DFT results

At the r2SCAN level, an O atom (bonded to 2 Ga and 1 Zn; to 1 In, 2 Ga and 1 Zn without the defect; 3.92 Å from the defect) at an O vacancy holding one H (charge -1; as H on metal; the missing O was bonded to 2 In and 1 Zn; nearest metals Zn at 1.7 Å, In at 1.7 Å, In at 2.3 Å, Zn at 3.2 Å and In at 3.3 Å) in low-density non-crystalline InGaZnO4 (mass density 5.53 g/cm³) (remark: not checked against measurements; a learned potential made the glass; metals trap two of the electrons, and in HSE06 such forms are almost never as stable as charge +1; without the cell's charged background, about 0.2 eV higher per unit of positive charge; with the core hole its sign may differ) shows an initial-state O 1s core-level shift (CLS) from the mean O binding energy in the defect-free film of 0.54 eV and an initial-state contribution to the O 1s binding energy shift, referenced to the same atom with no defect present of -0.11 eV.
At the transition-state theory on r²SCAN+rVV10 level, the reaction OH* + Hacac → acac* + H2O (Hacac = acetylacetone (enol)) on amorphous SiO2 with 4.1 OH per nm² (1.45 nm² cell, gas at 10 Pa) (remark: this method missed its lab check on sticking probabilities; a higher saddle may lie on the way; one patch of a glass that a learned potential made; the slab has a lower form) shows an activation energy of the reaction from the adsorbed state, from the local Arrhenius slope at 250 °C of 1.34 eV, a base-10 logarithm of the Arrhenius A factor for reaction from the adsorbed precursor state in s⁻¹ at 250 °C of 11.8, a log10 of the forward rate constant from the adsorbed state (s⁻¹) at 250 °C of -1.1, a log10(k_−1/s⁻¹) for the reverse step at 250 °C of 9.7 and a log10 of the reaction probability per surface collision at 250 °C of -9.0.